Simulation summary

vdW-DF-cx predicts that the (110) face of PdCu2Al (F-43m) (8.3-Å-thick slab) has a vacuum work function of 4.76 eV.

r2SCAN meta-GGA gives the (001) face of Y3Te2Se (I4/mmm) (9.1-Å-thick slab) (remark: doubtful) a vacuum work function of 2.98 eV.

TM predicts that a sheet of TaSeTe (P3m1) (4 layers) (remark: doubtful) has a vacuum work function of 4.76 eV.

r2SCAN meta-GGA predicts that the (10-10) surface of Sc3IrRh2Sn3 (P-62m) (19.2 Å film) has a vacuum work function of 4.06 eV.